hexagonal TiCoGe [P-62m], +2.4% biaxial strain parallel to (0001) by DFT (r2SCAN) (remark: doubtful) => atomic volume 13.7 A^3/atom
tetragonal tantalum arsenide (TaAs) [I41md] by DFT (PBEsol) => atomic volume 17.0 A^3/atom
Nb4AlSnC2 [P-6m2] by optB88-vdW => electronic density of states near the Fermi level (within about 0.2 eV) 0.451 states/eV per atom
cubic WSTe [F-43m] by DFT (r2SCAN) => atomic volume 22.7 A^3/atom
monoclinic ScNbS4 [C2/m] by hybrid DFT (HSE06) => calculated electronic band gap 1.26 eV
Y4Ir3Pd [P4/mmm] by DFT (r2SCAN) => room-temperature resistivity 10.1 μΩ cm
YPd2Al3 [P6/mmm], +3% biaxial strain in the (10-10) plane by PET-OMat-S (machine-learned potential) => lowest q = 0 optical phonon frequency ν_opt (minus sign if imaginary) 57.37 cm⁻¹
cubic CsRbV2N4 [F-43m], under uniaxial strain of +1% in the [110] direction by hybrid DFT (HSE06) => density 4.457 g/cm³, mean nearest-neighbour distance 2.187 Å, shortest bond length from Cs to its first coordination sphere 3.402 Å, maximum first-shell bond length around cesium 3.585 Å, average Poisson strain -0.312 %
monoclinic CdIn2Se2Te2 [C2] by PET-MAD-S 1.6 (machine-learned potential) => heat of formation -0.62 eV/atom
B19 MoIr [Pmma], -1% uniaxial strain along [001] by MACE-MPA-0 (machine-learned potential) => E(ε) − E(0) 2.348 meV/atom, uniaxial stress (+ tensile, − compressive) -5.093 GPa
cubic Ra2YMoO6 [Fm-3m], +1.5% biaxial strain parallel to (001), zero out-of-plane strain by DFT (r2SCAN) => mean nearest-neighbour distance 2.223 Å, shortest bond length from Ra to its first coordination sphere 3.023 Å, maximum first-shell bond length around radium 3.045 Å
AlB2-type yttrium diboride by DFT (PBEsol) => heat of formation -0.63 eV/atom
monoclinic LaHf2Cd3In6 [C2/m] by SOGGA => atomic volume 22.0 A^3/atom
rhombohedral CdZn4Se4Te [R3m], -0.8% biaxial strain parallel to (11-20) by hybrid DFT (HSE06) => calculated electronic band gap 0.67 eV
monoclinic Bi2P2Te4IBr3 [Cm] by PET-OMat-S+D3(BJ) (machine-learned potential) => B0 20 GPa
monoclinic PtMnS4 [P2/m] by rVV10 (remark: not the ground state; without LO-TO splitting) => maximum zone-center phonon frequency (no LO-TO splitting) 321 cm⁻¹